DFT results

With r2SCAN with half a core hole, we obtain for an O atom (of a hydroxyl; neighbours Ga at 1.92 Å (which has 4 O), Zn at 2.01 Å (4 O), Zn at 2.18 Å (4 O); H at 0.985 Å; 0.98 Å from the defect) at interstitial H (charge +1; as a hydroxyl; nearest metals Ga at 2.4 Å, Zn at 2.5 Å, Ga at 2.7 Å, Ga at 2.8 Å and Zn at 2.8 Å) in amorphous Ga-Zn-O with Ga:Zn = 2:1 (1 eV smearing, energy calibration from the experimental ZnO peak position) (remark: such values missed their lab check; a learned potential made the glass) a X-ray absorption onset E_onset at the O K edge (0.25 Mb criterion) of 534.53 eV, an O K-edge XAS centroid (528–548 eV) of 540.54 eV, an energy position of peak 1 of 2 in the O K-edge X-ray absorption near-edge structure of 539.3 eV and an O K-edge XAS peak position (peak 2 of 2) of 541.7 eV.
With r2SCAN, we obtain for an α-In2Se3-type monolayer of AlGaTe3 (Te-Al-Te-Ga-Te from the bottom) (relaxed from a polar seed structure with metal-anion tetrahedra below and octahedra above) (remark: not checked against measurements; the polar form is unstable; another form is lower than the polar one) a VBM energy with the top-side vacuum level set to zero of -5.422 eV and a CB edge position vs. top vacuum level of -5.000 eV.